Calculated properties

According to r²SCAN, hexagonal Ca5(PO4)3F [P6_3/m, hexagonal] has a magnetic moment of 0.00 μB/atom.

At the r²SCAN level, orthorhombic Gd3HfO5N [Cmc2_1, orthorhombic] shows a magnetic moment of 0.00 μB/atom.

According to r²SCAN, orthorhombic HfTa2O7 [Ima2, orthorhombic] has a magnetic moment of 0.00 μB/atom.

According to r²SCAN, trigonal LuZr19Sb12N3Br [P312, trigonal] has a magnetic moment of 0.00 μB/atom.

At the r²SCAN level, triclinic BaCaMgWO6 [P1, triclinic] shows a magnetic moment of 0.00 μB/atom.

At the r²SCAN level, orthorhombic Zn3AlAsS3 [Pmn2_1, orthorhombic] shows a magnetic moment of 0.00 μB/atom.

At the r2SCAN+U level, triclinic Ti7V8BO28 [P1, triclinic] (remark: the magnetic order is undecided) shows a magnetic moment of 0.16 μB/atom.

According to r2SCAN+U, rhombohedral Sr2FeTiO6 [R-3m, rhombohedral] has a magnetic moment of 0.40 μB/atom.

According to r2SCAN+U, LuW15O48 [P1] (remark: the magnetic order is undecided) has a magnetic moment of 0.03 μB/atom.

According to r²SCAN, cubic Sc7ZrN8 [Fm-3m, cubic] has a magnetic moment of 0.00 μB/atom.

According to r²SCAN, tetragonal NaBrF4 [I-4, tetragonal] has a magnetic moment of 0.00 μB/atom.

At the r2SCAN+rVV10 level, rhombohedral LiAlC [R-3m, rhombohedral] shows a magnetic moment of 0.00 μB/atom.

At the r²SCAN level, rhombohedral YAlH6 [R-3m, rhombohedral] shows a magnetic moment of 0.00 μB/atom.

According to r²SCAN, Sr2Ni2GeP [P21] has a magnetic moment of 0.00 μB/atom.

According to r2SCAN+rVV10, monoclinic AlVO4 [C2/m, monoclinic] has a magnetic moment of 0.00 μB/atom.

At the r²SCAN level, trigonal KNb24C12O8 [P-3m1, trigonal] shows a magnetic moment of 0.00 μB/atom.